Computed values

dibismuth trisulfate (R-3, rhombohedral) by DFT (r2SCAN) -> energy separation between the two highest valence bands 0.00 eV
PbTe<sub>2</sub> (Pa-3, cubic) by r2SCAN+rVV10 -> energy separation between the two highest valence bands 0.00 eV
Ca<sub>3</sub>Hf<sub>3</sub>MoN<sub>8</sub> (R-3m, rhombohedral) by DFT (r2SCAN) -> energy separation between the two highest valence bands 0.00 eV
MgCl2·12H2O (P21/c) by r2SCAN+rVV10 -> energy separation between the two highest valence bands 0.00 eV
FrRh<sub>5</sub>S<sub>8</sub> (C2/m, monoclinic) by DFT (r2SCAN) -> energy separation between the two highest valence bands 0.05 eV
BaAgTaSe<sub>4</sub> (P2<sub>1</sub>/m, monoclinic) by r2SCAN+rVV10 -> energy separation between the two highest valence bands 0.05 eV
NaCuCl<sub>4</sub> (P2<sub>1</sub>/c, monoclinic) by r2SCAN+rVV10 -> energy separation between the two highest valence bands 0.00 eV
Cu<sub>2</sub>BeSiS<sub>4</sub> (I-42m, tetragonal) by DFT (r2SCAN) -> energy separation between the two highest valence bands 0.00 eV
C<sub>12</sub>H<sub>13</sub>N<sub>3</sub>O<sub>3</sub> (P-1, triclinic) by r2SCAN+rVV10 -> energy separation between the two highest valence bands 0.16 eV
LiPbBiCl6 (P-31c) by r2SCAN+rVV10 -> energy separation between the two highest valence bands 0.40 eV
Ba<sub>4</sub>RhAsI<sub>2</sub> (P2/m, monoclinic) by r2SCAN+rVV10 -> energy separation between the two highest valence bands 0.19 eV
Rb<sub>7</sub>NbAs<sub>4</sub> (Pmn2<sub>1</sub>, orthorhombic) by r2SCAN+rVV10 -> energy separation between the two highest valence bands 0.02 eV
Ca<sub>3</sub>Sc<sub>2</sub>(SeO<sub>3</sub>)<sub>6</sub> (R-3c, rhombohedral) by DFT (r2SCAN) -> energy separation between the two highest valence bands 0.00 eV
C18H13BF2N2O3 (P-1) by r2SCAN+rVV10 -> energy separation between the two highest valence bands 0.00 eV
β-selenium(I) bromide by r2SCAN+rVV10 -> energy separation between the two highest valence bands 0.00 eV
zinc aluminum telluride (Fd-3m, cubic) by r2SCAN+rVV10 -> energy separation between the two highest valence bands 0.23 eV
Bi<sub>14</sub>MoO<sub>24</sub> (P1, triclinic) by DFT (r2SCAN) -> energy separation between the two highest valence bands 0.01 eV
YSbO<sub>4</sub> (I4<sub>1</sub>/a, tetragonal) by DFT (r2SCAN) -> energy separation between the two highest valence bands 0.00 eV
K<sub>2</sub>ZrSe<sub>3</sub> (Cmcm, orthorhombic) by r2SCAN+rVV10 -> energy separation between the two highest valence bands 0.22 eV
FH₃O₄PRb (Pna2₁, No. 33) by DFT (r2SCAN) -> energy separation between the two highest valence bands 0.00 eV
diaspore (aluminium oxide hydroxide) (Pnma, orthorhombic) by DFT (r2SCAN) -> energy separation between the two highest valence bands 0.13 eV
ferroelectric RbH2PO4 (Fdd2) by DFT (r2SCAN) -> energy separation between the two highest valence bands 0.00 eV
DyOI (P4/nmm) by r2SCAN+rVV10 -> energy separation between the two highest valence bands 0.00 eV
phosgenite (lead carbonate chloride) by DFT (r2SCAN) -> energy separation between the two highest valence bands 0.00 eV